Crystal; Space group; Theory; Mean Born charge of Pd [e]; Largest principal refractive index
PdOsAs2Se2; P21; derived from perturbation theory for the dielectric response (r2SCAN); -1.71; 5.45